[r2SCAN molecular dynamics] amorphous Al2O3 bearing OH, in a rearranged configuration, recoil ejection of OH from the surface, kick along the outward normal to the group OH as a whole, which has 1 O-Al bond to the surface and whose O lies 0.41 Å below the highest atom, 1.11 nm² cell at 0 K, one trajectory after a recoil of 7.591 eV (remark: a learned potential made the glass): magnetic moment within the OH's atomic spheres (at 5.96 fs) = 0.00 μB, magnetic moment within the OH's atomic spheres (at 12.73 fs) = 0.00 μB, magnetic moment within the OH's atomic spheres (at 20.79 fs) = 0.00 μB, magnetic moment within the OH's atomic spheres (at 29.79 fs) = 0.37 μB, magnetic moment within the OH's atomic spheres (at 43.29 fs) = 0.54 μB, magnetic moment within the OH's atomic spheres (at 58.29 fs) = 0.60 μB